Calculated properties

Y4Rh2Au [R-3m]
functional: r²SCAN
bulk modulus B: 87 GPa

Ni4Zn5 [I4/mmm]
functional: r²SCAN
bulk modulus B: 157 GPa